Task: estimate the DFT-r2SCAN result for P on W's site in amorphous W64B20N16 (mean over sites) (remark: not checked against measurements; a learned potential made the glass; some hops don't start from their lowest state; some hops differ from the host atom's; only 2 sites gave a value; sites were chosen for an easy hop of the host's atom).
Answer: binding energy to a neighbouring W vacancy (positive if they attract) 0.01 eV and activation energy of the vacancy hop relative to W's own (barrier difference less binding) -0.60 eV

Task: estimate the ωB97M-V/SMD//B3LYP-D4 with no outer waters result for aqueous [Pt(C2H3O2)(OH)3(H2O)2] (octahedral, singlet, ligand bound by 1 carboxyl O; ligand, in any protonation state: acetate).
Answer: intrinsic atomic orbital charge on Pt 1.72 e, intrinsic atomic orbital charge on the acetate ligand -0.56 e, mean intrinsic atomic orbital charge per hydroxide ligand -0.49 e, mean intrinsic atomic orbital charge per water ligand 0.16 e and intrinsic atomic orbital charge on the most positive H 0.451 e